Simulation summary

Compound  System  Method  Remark  Interlayer spacing between the last cation layer of the film and the first electrode layer [Å]  Vertical buckling in the electrode's terminating layer at the interface [Å]  Bader charge per unit area of the electrode half nearer the interface [e/nm²]  avg. Bader charge, outermost film O [e]  Δz_max of the film's O beyond its outermost cations [Å]
a shorted capacitor of polar (Pca21) Hf0.5Zr0.5O2 (001) between W(110) electrodes  8 cation planes thick, ordered alloy, bcc W strained to fit the film, abrupt single-domain model, polarization counted from cubic fluorite, with Hf in place of all the outermost cations at its top interface, polarized away from the top interface, at the interface that the polarization points away from  r2SCAN+rVV10  not checked against measurements  2.79  0.25  3.23  -1.25  1.49
a shorted capacitor of polar (Pca21) Hf0.5Zr0.5O2 (111) between Ir(111) electrodes  6 cation planes thick, ordered alloy, fcc Ir strained to fit the film, abrupt single-domain model, polarization counted from cubic fluorite, with 1/2 H added for each outermost cation at its top interface, polarized toward the top interface, at the interface that the polarization points away from  r2SCAN+rVV10  not checked against measurements  2.94  0.15  0.65  -1.22  1.00
a shorted capacitor of wurtzite ZnO (0001) between V-ended VN(111) electrodes  8 cation planes thick, rock-salt VN strained to fit the film, single domain, at the interface that the polarization points toward  r2SCAN+rVV10  not checked against measurements; an electrode reconstructed; an interface reacted; the film reconstructed here  2.90  0.08  10.38  -1.17  1.74
ferroelectric o-phase (Pca21) HfO2 (111) layer between two grounded Ru (0001) contacts  6 cation planes thick, hcp Ru strained to fit the film, abrupt single-domain model, polarization counted from cubic fluorite, with 1/2 O removed and 1/2 F added for each outermost cation at its top interface, polarized away from the top interface, at the interface that the polarization points toward  r2SCAN+rVV10  not checked against measurements  2.78  0.15  -0.86  -1.27  0.78